Computed values

Formula & Symmetry & System & Method & Ballistic conductance per area (across the (001) plane) [×10¹⁵ S/m²] & Ballistic conductance per area (across the (100) plane) [×10¹⁵ S/m²] & Ballistic conductance per area (across the (010) plane) [×10¹⁵ S/m²] & Ballistic conductance per area (across the (110) plane) [×10¹⁵ S/m²] & Ballistic conductance per area (across the (101) plane) [×10¹⁵ S/m²] & Ballistic conductance per area (across the (011) plane) [×10¹⁵ S/m²] \\
\hline
LuRuGe & Pnma & r2SCAN structure, axes b < a < c & LAK & 0.491 & 0.345 & 0.624 & 0.563 & 0.433 & 0.608 \\